r²SCAN+U gives MgNiPt2O6 [R3] (remark: the magnetic order is undecided) a highest magnetic moment on any atom of 1.66 Bohr magnetons, a magnetization of 0.22 T and a magnetic energy difference ΔE = E_other − EFM (lowest-energy other order) of 0.0 meV per magnetic atom.

HSE gives ZnSbAsO6 [P42nm] (temperature: 300) a largest principal value of the lattice thermal conductivity tensor at room temperature (HSE06, phonon BTE) of 17.14 W/(m K), an isotopically pure mean κL at room temperature (HSE06, BTE) of 17.35 W/(m K), a τ_4ph⁻¹/τ_tot⁻¹ for heat-carrying phonons at room temperature (HSE06, Boltzmann equation) of 5.3 %, a MFP below which phonons contribute 50% of κ_lat at room temperature (HSE06, BTE) of 67.4 nm, a κL along a at room temperature (HSE06, BTE) of 16.90 W/(m K) and a κph,b (300 K, HSE06 BTE) of 16.90 W/(m K).

HSE predicts that Ca3Al2Sb4 [I-42d] has a calculated energy gap of 0.58 eV.

Experiment gives Fe0.7Si0.3 (alloy, amorphous) a saturation magnetisation of 1.22 T. r²SCAN predicts that Fe7Si3 [No. 166] has a highest magnetic moment on any atom of 2.75 Bohr magnetons, a magnetization of 0.00 T, an absolute spin polarisation at the Fermi level of 0.00 % and a magnetic energy difference ΔE = E_other − EFM (lowest-energy other order) of -10 meV per magnetic atom.

r²SCAN gives Zn4CuNi3 [No. 139] an elastic shear modulus of 65 GPa and a modulus of elasticity in tension of 172 GPa.

r²SCAN predicts that the (121) surface of yttrium oxyfluoride [No. 85] has a surface energy γ of 0.85 J/m^2.

r²SCAN+rVV10 gives Mn5HgTl2Rb2Te8 [No. 32] an E_form of -0.65 eV per atom.

r²SCAN gives nickel germanide [No. 194] (spin-orbit: if heavy) an electron-phonon resistivity at room temperature along the direction of highest conductivity of 14.41 μΩ cm, a resistivity anisotropy ρ_max/ρ_min of 1.68, a phonon-limited resistivity at 77 K from the Ziman formula (r2SCAN, including any spin-orbit correction) of 3.52 μΩ cm, a r2SCAN phonon-limited temperature coefficient of resistivity α at room temperature with any correction for spin-orbit coupling of 0.346 % per K, a r2SCAN Drude scattering time τ of electrons at room temperature, including any SOC correction of 5.4 fs and a r²SCAN intraband plasma frequency with spin-orbit coupling correction, if any of 7.39 eV.

ensemble Monte Carlo (on r²SCAN's valleys corrected by HSE06) predicts that Ga2Se5 [No. 18] (bands: hse06, direction: fastest, kelvin: 300, field: 100, length: 50) has a longitudinal electron mobility (∥ E, Monte Carlo) of 63 cm²/Vs.

r²SCAN+U gives Mn3BaO4 [No. 47] an elastic shear modulus of 59 GPa and a modulus of elasticity in tension of 152 GPa.

r²SCAN+rVV10 gives InGePS [No. 186] a magnetization M of 0.00 μB per atom.

r²SCAN+rVV10 predicts that the (110) surface of SnCdRbCsTe4 [No. 23] has an E_vac − E_VBM of 3.40 eV.

r²SCAN+rVV10 gives bismuth arsenide [No. 225] a plasma frequency ωp along a of 1.04 eV, a plasma frequency along the b axis of 1.04 eV, a plasma frequency along the c axis of 1.04 eV and a highest Drude plasma frequency along any direction of 1.04 eV.

r²SCAN+rVV10 gives the (130) surface of AcLaO2Te [No. 59] a surface energy γ of 0.82 J/m^2.

r²SCAN+rVV10 predicts that Pb12Bi2Se15 [I4/m] has a K0 of 48 GPa.

isotropic Eliashberg theory in PBEsol predicts that Pd2SrGe [No. 166] has a Tc (isotropic Migdal–Eliashberg) of 0.7 K.